Calculated properties

montroydite (HgO)
functional: r²SCANh
net magnetization: 0.0 μ_B/atom

Sr6CdZr(BO3)6 [R-3]
functional: r²SCAN
elastic shear modulus: 41 GPa
elastic modulus: 105 GPa

Y4Ir7Ga6 [Im-3m]
functional: r²SCAN
formation energy: -0.8 eV atom⁻¹

AuInSe2 [I-42m]
functional: HSE
BTE-calculated κ_latt in the direction of easiest heat flow at 300 K (DFT-HSE06): 3.49 W/m-K

Ag3Hg2In3Te8 [P-4]
functional: Boltzmann equation in r²SCAN+rVV10
r2SCAN Boltzmann-transport lattice thermal conductivity anisotropy (highest/lowest direction) at 300 K: 1.34
smallest principal value of the lattice thermal conductivity tensor at 300 K from the Boltzmann transport equation with r²SCAN: 0.56 W/m-K
r2SCAN BTE mode-averaged phonon linewidth normalized by frequency at 300 K: 5.44 %
κl,avg (300 K, phonon BTE, r2SCAN): 0.68 W/m-K
orientationally averaged lattice contribution to the thermal conductivity for a crystallite size of 20 nm at 300 K (vdW-corrected r2SCAN): 0.369 W/m-K

CdAl4As4S [P1]
functional: r²SCAN
cell volume per atom: 23 Å3/atom

CrB-type WB
functional: derived from Eliashberg theory (on r²SCAN's linear response, with PBEsol's spin-orbit correction)
defect-free depairing current density jdp: 86.8 MA/cm²

Ti3O5 [C2/m]
functional: r²SCAN+DMFT at 600 K with no U on the anions, paramagnetic, from the conductivity under 0.5 eV
DMFT plasma frequency from the optical conductivity below 0.5 eV: 1.66 eV

CoIr3 [I4/mmm]
functional: GGA-PBEsol
formation energy: 0.0 eV atom⁻¹

Li7Ti12NbO30 [R3]
functional: r²SCANh
formation energy: -3.1 eV atom⁻¹

CsNaF2 [Cmcm]
functional: r²SCAN+rVV10
volumetric mass density: 4.01 g/cm3
E_hull (compound itself excluded from the hull): 67 meV/atom
E_coh per atom: 3.80 eV atom⁻¹

CeGeSi [I4_1md]
functional: r²SCAN
remark: the magnetic order is undecided
largest atomic magnetic moment: 0.92 Bohr magnetons
saturation magnetic polarisation Js: 0.00 T
abs(P(EF)): 0.00 %